{"formula": "Bi2LaO4Se", "sg": "P4/mmm, tetragonal", "xc": "r2SCAN", "zz component of the Se electric-field-gradient tensor in its principal axis system [×10²¹ V/m²]": -31.8, "η of the EFG at Se": 0.00}
{"formula": "Al5IrMg", "sg": "P4/mmm, tetragonal", "xc": "r2SCAN", "zz component of the Mg electric-field-gradient tensor in its principal axis system [×10²¹ V/m²]": 0.20, "η of the EFG at Mg": 0.00, "magnitude of e²qQ/h at the Mg site [MHz]": 0.962, "highest Mg NQR frequency [MHz]": 0.289}
{"formula": "Cr2LiNa3S6", "sg": "C2/m, monoclinic", "xc": "r2SCAN", "atomic volume [Å³ per atom]": 18.1}
{"formula": "Ni2TaTi3", "sg": "P4/mmm, tetragonal", "xc": "r2SCAN", "average atomic basin volume of titanium from Bader analysis [Å3]": 10.7, "average atomic basin volume of tantalum from Bader analysis [Å3]": 22.9, "average atomic basin volume of nickel from Bader analysis [Å3]": 16.9}
{"formula": "CuGaRu2Sc4", "sg": "R-3m, rhombohedral", "xc": "r2SCAN", "zz component of the Cu electric-field-gradient tensor in its principal axis system [×10²¹ V/m²]": 0.21, "η of the EFG at Cu": 0.00, "magnitude of e²qQ/h at the Cu site [MHz]": 1.13, "highest Cu NQR frequency [MHz]": 0.565, "zz component of the Ga electric-field-gradient tensor in its principal axis system [×10²¹ V/m²]": -0.24, "η of the EFG at Ga": 0.00}
{"formula": "As3Na5Si", "sg": "P21/c, monoclinic", "xc": "r2SCAN", "zz component of the Si electric-field-gradient tensor in its principal axis system [×10²¹ V/m²]": -1.33, "η of the EFG at Si": 0.82}
{"formula": "Cl5InMgMn", "sg": "C2/c, monoclinic", "xc": "r2SCAN+U+rVV10 shifted to the HSE06 gap", "long-wavelength limit of the optical refractive index n∞": 1.84, "high-frequency dielectric constant ε∞": 3.40, "n(589 nm)": 1.89, "long-wavelength Δn": 0.039, "Δn at 589 nm": 0.040, "Abbe value": 25}
{"formula": "F8MnY2", "sg": "C2/m, monoclinic", "xc": "r2SCAN+U", "K0 [GPa]": 90}
{"formula": "Cu2HfPd9", "sg": "P4/mmm, tetragonal", "xc": "r2SCAN", "remark": "metallic, and in good metals electrons carry most of the heat", "bulk/shear modulus ratio": 3.17, "P-wave velocity VP [km/s]": 4.63, "speed of sound (transverse waves) [km/s]": 2.18, "Debye velocity [km/s]": 2.46, "Debye temperature TD [K]": 298, "minimum lattice thermal conductivity κ_min [W/(m K)]": 0.83}
{"formula": "Sr5Ca4", "sg": "I4/mmm", "xc": "r2SCAN", "density of electronic states at εF [per eV per atom]": 1.01}
{"formula": "BiCo2GaS6", "sg": "P21/m, monoclinic", "xc": "r2SCAN+SOC", "spin-orbit-induced spin splitting in the valence band [meV]": 0.00, "VB spin-splitting coefficient α [eV Å]": 0.00, "magnitude of the conduction-band spin splitting [meV]": 0.00, "k-linear conduction-band spin-splitting coefficient [eV Å]": 0.00}
{"formula": "Al4CaZr", "sg": "F-43m, cubic", "xc": "r2SCAN", "atomic volume [Å³ per atom]": 19.1}